DFT results

compound, space group, system, theory, remark, result
Mn2Cl2BrI, Cm, "In replacing Mn (In_Mn) (next to 3 Br and 3 Cl), site fraction 1/8", LDA, "doubtful: the moment doesn't fit the electron count, so bands are partly filled on this k-mesh", total spin magnetic moment of the cell 4.664 μ_B; largest local spin magnetic moment μ_spin 4.307 μ_B
RbO4Br, Pnma, -, GGA-PBEsol, without LO-TO splitting, highest optical phonon frequency at Γ 908 cm^-1
BaMg2FeH8, P-3m1, -, HSE06, -, ΔH_f -0.40 eV/atom
chalcopyrite silver thiogallate, I-42d, "Ru replacing Ga (Ru_Ga), site fraction 1/10", HSE06, -, substitution energy E_sub 2.77 eV
Hf3ZrS8, R-3m, "atomically thin sheet, number of layers: 1", rMGGAC, -, ionization potential 6.99 eV
Ti4Zn, I4/mmm, -, OFR2, -, density of electronic states g(E) within roughly 0.4 eV on either side of the Fermi level 1.212 states/eV per atom
YSc2Al, P4mm, -, PET-OMat-S (machine-learned potential), -, G_H 29.76 GPa; modulus of elasticity (Hill average) 75.83 GPa; elastic tensor component C11 84.97 GPa; elastic tensor component C12 31.34 GPa; elastic tensor component C13 50.09 GPa; elastic tensor component C33 70.23 GPa
CsRbSb2S4, C2, "(100) slab, slab thickness = 7.9 Å", optPBE-vdW, -, ionization potential 4.21 eV
Co2CuAl3, P4/mmm, "(110) surface, 8.0 Å film", r²SCAN, -, WF 4.83 eV
Fe4Co3Ni9, P-4m2, -, GGA-PBEsol, -, ΔH_f -0.07 eV/atom
Co4Ni, Immm, "(001) slab, slab thickness = 18.3 Å", GGA-PBEsol, -, density of electronic states g(E) within roughly 0.2 eV on either side of the Fermi level 1.167 states/eV per atom; spin polarization near the Fermi level -74.24 %; largest local spin magnetic moment μ_spin 1.800 μ_B
LaCrF6, Fm-3m, "(001) slab, slab thickness = 12.6 Å", r²SCAN, -, largest local spin magnetic moment μ_spin 2.539 μ_B
PbCdSn2Se4, Pm, "neutral Sn self-interstitial (Sn_i), 32-atom simulation cell", HSE06, "doubtful: the cells may differ in a second way, such as a distortion that only some of them made, so their differences needn't come from the stated change", calculated largest gap near E_F 0.339 eV; calculated E_gap (HOMO-LUMO) 0.339 eV
Ga3NP2, I-4m2, "(100) slab, slab thickness = 3.6 Å", HSEsol, -, ionization potential 5.61 eV
Sr3OsO6, P-1, -, r²SCAN, -, density of electronic states g(E) within roughly 0.4 eV on either side of the Fermi level 0.286 states/eV per atom; spin polarization near the Fermi level 98.42 %; largest local spin magnetic moment μ_spin 1.061 μ_B
Fe5Co3Pt2, P4/mmm, "(101) slab, slab thickness = 10.8 Å", SevenNet-l3i5 (machine-learned potential), -, E_surf 2.53 J/m²